{"formula": "θ-Al2O3", "sg": "C2/m", "case": "Si on Al's site next to Si on Al's site, charge +1, spin 1/2, on the Al site with 4 O at a mean 1.77 Å and the Al site with 4 O at a mean 1.77 Å, about Cs symmetry, nucleus: O with 3 Al at 1.75 to 1.86 Å, 3.1 Å from the atom with the most spin", "xc": "HSE06 hybrid DFT", "remark": "this charge is never the stable one", "isotropic ¹⁷O hyperfine coupling a [MHz]": -22.1, "axial ¹⁷O hyperfine coupling b (A∥ = a + 2b) [MHz]": -3.45, "quadrupole coupling eQVzz/h of ¹⁷O [MHz]": 3.33, "field-gradient asymmetry η": 0.13, "net spin on the atom (in its Voronoi cell) [electrons]": 0.039, "net s spin on the atom (in its PAW sphere) [electrons]": 0.002}
{"formula": "monoclinic hafnium oxide", "sg": "P2_1/c, no. 14", "case": "Os on the Hf site (Os_Hf), charge +3, spin 1/2, about C1 symmetry, nucleus: O with 1 Os at 1.94 Å and 3 Hf at 2.27 to 2.43 Å, 1.94 Å from the atom with the most spin", "xc": "HSE06 hybrid DFT", "isotropic ¹⁷O hyperfine coupling a [MHz]": -6.17, "axial ¹⁷O hyperfine coupling b (A∥ = a + 2b) [MHz]": -15.7, "quadrupole coupling eQVzz/h of ¹⁷O [MHz]": -6.86, "field-gradient asymmetry η": 0.38, "net spin on the atom (in its Voronoi cell) [electrons]": 0.078, "net s spin on the atom (in its PAW sphere) [electrons]": 0.001}
{"formula": "m-zirconia", "case": "Ta on the Zr site complexed with Hf on the Zr site (Ta_Zr–Hf_Zr), charge 0, spin 1/2, about C1 symmetry, nucleus: O with 1 Ta at 2.15 Å and 3 Zr at 2.18 to 2.29 Å, 2.15 Å from the atom with the most spin", "xc": "r²SCAN on HSE06 geometries", "remark": "in a test radical the isotropic part was over 25% off the all-electron value", "isotropic ¹⁷O hyperfine coupling a [MHz]": -2.10, "axial ¹⁷O hyperfine coupling b (A∥ = a + 2b) [MHz]": -3.95}